Q: What does DFT-PBE give for NbZrHf2O8 (#25) (biaxially strained by -2.4% in the (010) plane)?
A: The strain energy per atom is 11.91 meV/atom and the avg. in-plane stress (+ = tension) is -7.556 GPa.

Q: What does DFT-PBEsol give for WTiSi4 (#22) (+1.6% (001) biaxial strain, out-of-plane dimension fixed)?
A: The density of states within about 0.2 eV of the Fermi energy is 0.342 states/eV per atom, the strain energy per atom is 7.978 meV/atom and the avg. in-plane stress (+ = tension) is 5.955 GPa.

Q: What does DFT-PBE give for AuYCs2Cl6 (#225) (cell parameters taken from Rb2YAuCl6)?
A: The ⟨d_NN⟩ is 2.877 angstrom and the average distance from the Cs site to its 12 nearest neighbors is 3.803 angstrom.

Task: estimate the optB88-vdW result for Mg2HfSnO6 (Fm-3m) (at 4.5 GPa) (remark: doubtful).
Answer: direction-averaged hole mass m_h (harmonic mean) 1.521 m₀